First-principles data

Crystal; Space group; Case; Theory; Remark; Result
Ti3Te4; C2/m; Al at infinite dilution; r2SCAN+rVV10; it replaces Ti; "heat of solution at saturation 0.56 eV; change of volume 1.5 Å³ per solute atom"
TaTiN2; P4/mmm; P at infinite dilution; r2SCAN; it replaces N; "heat of solution at saturation 2.92 eV; change of volume 10.7 Å³ per solute atom"
CaIr3Si7; R-3c; dilute P solute; r2SCAN; it replaces Si; "heat of solution at saturation 0.82 eV; change of volume -0.4 Å³ per solute atom"
AlB2-type HfB2; P6/mmm; Al at infinite dilution; r2SCAN; it replaces Hf; "heat of solution at saturation 0.57 eV; change of volume -3.7 Å³ per solute atom"
C49 TiSi2; Cmcm; Te at infinite dilution; r2SCAN; it replaces Si; "heat of solution at saturation 2.76 eV; change of volume 12.8 Å³ per solute atom"
Ni2SrP2; I4/mmm; Cu at infinite dilution; r2SCAN; it replaces Ni; "heat of solution at saturation 0.31 eV; change of volume 1.8 Å³ per solute atom"
V3Te4; C2/m; Mn at infinite dilution; r2SCAN; it replaces V; "heat of solution at saturation 0.05 eV; change of volume 3.2 Å³ per solute atom; solute moment 4.2 μB"
AlTi3N; Pm-3m; dilute O atom occupying a N lattice site (O_N); r2SCAN; -; "heat of solution at saturation 0.40 eV; change of volume -0.4 Å³ per solute atom"